Simulation summary

Crystal & Space group & Functional & ΔH_mix relative to In₃Al₂PAs₄ (Imm2) and In₃Ga₂PAs₄ (Imm2) [meV/atom] \\
\hline
In6AlGa3P2As8 & C2 & HSE06 hybrid DFT & 2.038 \\